Q: What does r2SCAN+rVV10 give for a free-standing (101) film of 8 cation layers cut from polar orthorhombic (Pca21) ZrO2 (polar axis c, with 1 × (NH2⁻ added on the positive face and H⁺ added on the negative face) per 37 Å² cell) (remark: not checked against measurements; the bare film is only metastable)?
A: The E(products) − E(reactants) per pair of charges put on the faces when the bare slab takes up NH3 is -2.736 eV.

Q: What does r2SCAN+rVV10 give for a T-phase (P42/nmc) Hf0.5Zr0.5O2 (001) film with 6 layers of metal ions and vacuum on both sides (indexed on a 3.6 × 3.6 × 5.2 Å cell, Hf and Zr in alternate planes, with 2 × (O replaced by 2 F) on each face per 26 Å² cell) (remark: not checked against measurements; the bare film is only metastable; it may have no barrier to the lower form; only metastable)?
A: The reaction energy ΔEr of the pristine film with HF, releasing H2O, per O replaced by 2 F (negative if favourable) is -2.067 eV and the IE shift vs. bare film (from bulk Ev, avg. of both faces) is 0.50 eV.

Task: estimate the r2SCAN+rVV10 result for a substrate-free HfO2 film with a thickness of 6 cation layers, cut parallel to the (101) plane of the polar Pca21 crystal (polar axis c, 1×2 cell, with 1 × (O²⁻ added on the positive face and O²⁻ taken off on the negative face) per 73 Å² cell) (remark: not checked against measurements; the bare film is only metastable).
Answer: ΔE per added surface charge pair vs. the bare slab (ΔE < 0 is favorable) -1.864 eV and IE shift vs. bare film (from bulk Ev, avg. of both faces) 0.15 eV

Q: What does LDA on r2SCAN+rVV10 geometries give for an unsupported (10-10)-oriented slab of 4 cation layers from the P-3m1 hexagonal polymorph of La2O3 (indexed on a 3.9 × 3.9 × 6.1 Å cell, 2×1 cell, with 2 HF taken up on each face per 48 Å² cell) (remark: not checked against measurements; the bare film is only metastable)?
A: The ΔE per adsorbed HF with respect to the clean film (negative when adsorption is favored) is -3.059 eV.

Q: What does PBEsol on r2SCAN+rVV10 geometries give for a (0001) slab in vacuum with 6 cation layers cleaved from bulk wurtzite ZnO (space group P6_3mc) (2×2 cell, with 1 × (F⁻ added on the positive face and H⁺ added on the negative face) per 36 Å² cell) (remark: not checked against measurements; unsure, as the film's gap is nearly or fully closed in r2SCAN+rVV10; includes the effect of the field from its faces' net charge; the bare film is only metastable)?
A: The E(products) − E(reactants) per pair of charges put on the faces when the bare slab takes up HF is -3.565 eV.